DFT results

Ge2O3H2 [R-3]
functional: rev-vdW-DF2
harmonic average of the effective mass of holes over crystal directions: 2.672 m_0

rutile HfO2
functional: WC
harmonic average of the effective mass of holes over crystal directions: 2.096 m_0

MgCdZnO3 [P3m1]
functional: GGA-PBEsol
remark: doubtful
harmonic average of the effective mass of holes over crystal directions: 1.072 m_0

In2GaAlO6 [R3], +2% uniaxial strain along [0001], other dimensions held
functional: GGA-PBEsol
harmonic average of the effective mass of holes over crystal directions: 1.623 m_0
strain energy Es: 2.820 meV per atom
σ_uniaxial (tensile > 0): 4.789 GPa

ZnI2 [P42/nmc]
functional: rVV10
remark: doubtful
harmonic average of the effective mass of holes over crystal directions: 0.601 m_0

Mo4SeTe7 [Pm], -2.4% biaxial strain in the (001) plane
functional: vdW-DF-C09
remark: doubtful
harmonic average of the effective mass of holes over crystal directions: 0.841 m_0

CaCrO4 [I41/amd], +1.5% biaxial strain in the (001) plane, other dimensions held
functional: GGA-PBE
remark: doubtful
harmonic average of the effective mass of holes over crystal directions: 5.332 m_0

ZrTiO4 [P-4m2], at 5 GPa
functional: TPSS
remark: doubtful
harmonic average of the effective mass of holes over crystal directions: 1.132 m_0

TiSi2GeO8 [P-1], at 12 GPa
functional: GGA-PBEsol
harmonic average of the effective mass of holes over crystal directions: 1.407 m_0

InYAl2N4 [P-42m]
functional: r²SCAN
harmonic average of the effective mass of holes over crystal directions: 1.557 m_0

SnSi5C6 [P3m1]
functional: SCAN
harmonic average of the effective mass of holes over crystal directions: 0.596 m_0

WMo3Se8 [Imm2], -0.8% biaxial strain in the (010) plane
functional: PBE+D3(BJ)
harmonic average of the effective mass of holes over crystal directions: 0.973 m_0
strain energy Es: 1.907 meV per atom
avg. in-plane stress (+ = tension): -1.842 GPa

ScCa2TaO6 [Pmm2]
functional: LAK
remark: doubtful
harmonic average of the effective mass of holes over crystal directions: 1.614 m_0

Hf3ZrS8 [P-3m1]
functional: rVV10
harmonic average of the effective mass of holes over crystal directions: 0.699 m_0

Pb2ZrHfO6 [P4mm], -0.5% biaxial strain in the (001) plane
functional: GGA-PBE
harmonic average of the effective mass of holes over crystal directions: 0.613 m_0
strain energy Es: 0.555 meV per atom
avg. in-plane stress (+ = tension): -1.075 GPa

Mg5ZnS6 [C2/m], -1% uniaxial strain along [100]
functional: r²SCAN
harmonic average of the effective mass of holes over crystal directions: 0.699 m_0
strain energy Es: 0.762 meV per atom
σ_uniaxial (tensile > 0): -1.410 GPa